First-principles data

gaseous ZnCl(NMe2) (name: chloro(dimethylamido)zinc) was studied in B2GP-PLYP-D3(BJ)//ωB97X-D3(BJ) (remark: not checked against measurements), where its vertical ionization energy equals 8.10 eV, its adiabatic ionization energy equals 7.91 eV, its adiabatic electron affinity equals 0.55 eV and its anion vertical detachment energy equals 1.79 eV. AlMe3 adsorbed on bare Si(100), with buckled dimers (p(2×2)) (coverage 0.85 per nm², reacted: split into AlC2H6 (on Si) and CH3 (on Si), 1 Al-C bond opened) was studied in HSE06-D3//r2SCAN+rVV10 (remark: the same calculation in r2SCAN+rVV10 missed its lab check; counts from the monomer, though the vapour can be largely dimers), where its reactive adsorption energy from the gas (negative if exothermic) equals -2.89 eV. Within PBE0-D3(BJ)//ωB97X-D3(BJ), gas-phase GeCl(NH2)3 fragmenting into Ge(NH2)3 and atomic chlorine (remark: not checked against measurements) is found to have a bond dissociation energy at 0 K of 4.20 eV. A Si dangling bond (backed by three Si, a centre of the Pb family) near the interface of SiO2 layer on Si(110) (z = 0.9 Å into Si, with z = 0 at interface 2) was studied in r2SCAN (remark: one site in one model; one charge is only metastable; the same calculation in HSE06 failed its lab check), where its transition level above valence band of Si (+1/0) equals -0.07 eV and its transition level above valence band of Si (0/-1) equals 0.88 eV. Within DD-PBE0 on HSE06 geometries, Cu replacing Si (CuSi) in 4H-silicon carbide (4H polytype, charge +1, spin 1, on the hexagonal site of Si, about C1 symmetry, nucleus: Cu with 4 C at 2.00 to 2.02 Å, part of the defect, 2.01 Å from the atom with the most spin) (remark: transition-metal guests' couplings missed their lab check; much of the isotropic part may be the PAW potential's error; the orbital term is left out, and may be large) is found to have an isotropic ⁶³Cu hyperfine coupling a of -125 MHz. the O⁻ + TeF3⁺ ion-pair channel of gas-phase TeOF3 under electron impact was studied in B2GP-PLYP-D3(BJ)//ωB97X-D3(BJ) (remark: not checked against measurements), where its thermochemical threshold energy at 0 K equals 9.91 eV. Within ωB97X-D3(BJ), the reactant complex of the gas-phase abstraction Ni(dmap)2 + H → Ni(CH3N(CH3)CH2C(CH3)O)(dmap) + H2 (doublet; dmap: 1-dimethylamino-2-propoxide) is found to have a C-H distance (bond that the reaction breaks) of 1.11 Å, a C-H Mayer bond order (bond that the reaction breaks) of 0.91, a H-H distance (bond that the reaction forms) of 2.87 Å and a H-H Mayer bond order (bond that the reaction forms) of 0.00. The recoil ejection of Si from the surface of bare Si0.5Ge0.5(100), with buckled dimers (p(2×2)) (kick 50° from the outward normal at a random open azimuth to the Si atom, which has 3 Si-Ge bonds to the surface and lies 0.88 Å below the highest atom, 1.22 nm² cell at 0 K) was studied in r2SCAN molecular dynamics (remark: not checked against measurements; it probably has to squeeze past another atom; from the kinematics of one elastic head-on hit from behind, so not a sputtering threshold), where its minimum He ion energy to give the threshold recoil equals 15.9 eV, its minimum Ne ion energy to give the threshold recoil equals 7.12 eV, its minimum Ar ion energy to give the threshold recoil equals 7.15 eV, its minimum Kr ion energy to give the threshold recoil equals 9.22 eV, its minimum Xe ion energy to give the threshold recoil equals 11.9 eV and its minimum electron energy to give the threshold recoil equals 82.1 keV.